Formula & Symmetry & System & Functional & Result \\
\hline
quadruple perovskite Mn$_{4}$Cu$_{3}$SmO$_{12}$ & Im$\bar{3}$, No. 204 & - & r2SCAN+U & field gradient Vzz (Sm) 0.00 ×10²¹ V/m²; field gradient Vzz (Cu) -9.71 ×10²¹ V/m²; field gradient's asymmetry (Cu) 0.23; quadrupole coupling size (Cu) 51.7 MHz; highest NQR line (Cu) 26.1 MHz; field gradient Vzz (Mn) -1.10 ×10²¹ V/m² \\
trigonal SnK$_{2}$S$_{6}$O$_{21}$ & P$\bar{3}$, No. 147 & - & r2SCAN shifted to the HSE06 gap & onset of direct absorption at 1 per μm 5.87 eV; calculated onset above band gap 0.10 eV; onset of direct absorption at 10 per μm 7.27 eV; direct absorption at 589 nm 0.00 per μm; efficiency of an ideal solar cell 0.5 μm thick by direct absorption 0.0 % \\
monoclinic MnLi$_{2}$I$_{5}$ & Cm, No. 8 & - & r2SCAN+U+rVV10 shifted to the HSE06 gap & calculated onset above band gap 0.20 eV; onset of direct absorption at 10 per μm 0.93 eV; direct absorption at 589 nm 14 per μm; efficiency of an ideal solar cell 0.5 μm thick by direct absorption 16.2 % \\
monoclinic Ga$_{9}$Rh$_{2}$ & P2$_{1}$/c, No. 14 & - & DFT-r2SCAN & elastic constant (C11) 188 GPa; elastic constant (C12) 69.0 GPa; elastic constant (C13) 39.2 GPa; elastic constant (C22) 180 GPa; elastic constant (C23) 76.1 GPa; elastic constant (C33) 175 GPa \\
tetragonal Ga$_{2}$Au$_{4}$TiSc & P4/mmm, No. 123 & - & DFT-r2SCAN & nearest neighbours (Au–Ga) 2.78 Å; nearest neighbours (Ti–Au) 2.78 Å; nearest neighbours (Sc–Au) 2.85 Å \\
tetragonal ZrRb$_{2}$I$_{4}$Br$_{2}$ & I4/mmm, No. 139 & - & r2SCAN+rVV10 & electrons per atom (filled shells, Rb 4p) 6.0; band centre from the valence band top (filled shells, Rb 4p) -10.21 eV; electrons per atom (filled shells, Zr 4d) 2.6; electrons per atom (filled shells, I 5p) 5.4; band centre from the valence band top (filled shells, I 5p) -1.45 eV; electrons per atom (filled shells, Br 4p) 5.4 \\
triclinic NiNa$_{4}$TeO$_{6}$ & P$\bar{1}$, No. 2 & - & r2SCAN+U & formation energy -1.71 eV per atom \\
hexagonal SnCuGd & P6$_{3}$mc, No. 186 & - & DFT-r2SCAN & states at the Fermi level per eV per atom of its element (Gd 5d) 0.19; states at the Fermi level per eV per atom of its element (Gd 4f) 0.010; states at the Fermi level per eV per atom of its element (Cu 3d) 0.030; states at the Fermi level per eV per atom of its element (Sn 5s) 0.002; states at the Fermi level per eV per atom of its element (Sn 5p) 0.071 \\
trigonal NpInLiCl$_{6}$ & P$\bar{3}$1c, No. 163 & Mössbauer signal from 237Np nuclei & DFT-r2SCAN & isomer shift against NpAl2 (Np) -4 mm/s \\
triclinic C$_{9}$H$_{13}$NO$_{5}$ & P$\bar{1}$, No. 2 & - & r2SCAN+rVV10 shifted to the HSE06 gap & onset of direct absorption at 1 per μm 4.52 eV; calculated onset above band gap 0.12 eV; onset of direct absorption at 10 per μm 4.56 eV; direct absorption at 589 nm 0.00 per μm; efficiency of an ideal solar cell 0.5 μm thick by direct absorption 0.0 % \\
orthorhombic PtNaRbS$_{2}$ & Cmc2$_{1}$, No. 36 & - & r2SCAN shifted to the HSE06 gap & refractive index at long wavelengths 2.28; electronic permittivity 5.22; refractive index at 589 nm 2.44; birefringence at long wavelengths 0.470; birefringence at 589 nm 0.593; onset of direct absorption at 1 per μm 3.01 eV \\
C14H15BrClN3O3 & P-1 & - & r2SCAN+rVV10 & electrons per atom (filled shells, C 2p) 2.5; band centre from the valence band top (filled shells, C 2p) -5.91 eV; electrons per atom (filled shells, H 1s) 0.7; band centre from the valence band top (filled shells, H 1s) -6.11 eV; electrons per atom (filled shells, O 2p) 4.6; band centre from the valence band top (filled shells, O 2p) -4.72 eV \\
tetragonal ZnRhMg$_{2}$Sr & P4/mmm, No. 123 & - & DFT-r2SCAN & states at the Fermi level 0.46 per eV per atom \\
orthorhombic Ag$_{3}$PtSr$_{4}$ & Pmm2, No. 25 & - & DFT-r2SCAN & colour CIELAB (L*) 77; colour CIELAB (a*) 1; colour CIELAB (b*) 2; colour CIELAB (C*) 2 \\
cubic IrNdSi & P2$_{1}$3, No. 198 & - & DFT-r2SCAN & elastic constant (C11) 142 GPa; elastic constant (C12) 125 GPa; elastic constant (C44) 34.9 GPa \\
rhombohedral C$_{18}$H$_{48}$Si$_{4}$Sn & R3, No. 146 & - & r2SCAN+rVV10 & energy above hull 69 meV/atom; cohesive energy 4.04 eV/atom; density 1.26 g/cm³; formation energy with spin-orbit coupling -0.186 eV/atom \\
monoclinic WNbCaO$_{6}$ & Pc, No. 7 & - & r2SCAN+U & elastic constant (C44) 51.4 GPa; elastic constant (C55) 48.4 GPa; elastic constant (C66) 171 GPa; elastic constant (C15) -5.2 GPa; elastic constant (C25) -2.8 GPa; elastic constant (C35) -7.6 GPa \\
tetragonal SnPt$_{9}$Ti$_{2}$ & P4/mmm, No. 123 & - & DFT-r2SCAN & volume 15.5 Å³ per atom \\
ScMgPd & Cmcm & - & DFT-r2SCAN & mean Bader charge (Sc) 1.52 e; mean Bader charge (Mg) 1.37 e; mean Bader charge (Pd) -2.89 e \\
triclinic C$_{12}$H$_{11}$NO$_{2}$S & P$\bar{1}$, No. 2 & - & r2SCAN+rVV10 & quadrupole coupling size (S) 39.1 MHz; highest NQR line (S) 21.6 MHz \\
monoclinic Ac$_{2}$Cs$_{5}$F$_{12}$ & C2/m, No. 12 & - & DFT-r2SCAN & magnetisation 0.025 T; spin polarisation at Fermi level -100 % \\
monoclinic ZrH$_{2}$Cl$_{6}$ & C2/c, No. 15 & - & r2SCAN+rVV10 & quadrupole coupling size (H) 0.160 MHz; highest NQR line (H) 0.121 MHz \\
monoclinic Pb$_{2}$SrBr$_{6}$ & C2/m, No. 12 & - & r2SCAN+rVV10 & volume 34.7 Å³ per atom \\
tetragonal Sn$_{4}$Ga$_{3}$InBa$_{2}$ & P$\bar{4}$m2, No. 115 & - & DFT-r2SCAN & volume 28.3 Å³ per atom \\